Simulation summary

## monoclinic As1 Bi1 Mg4 N6 [Cm, no. 8]
TASK results
computed smallest direct gap: 2.163 eV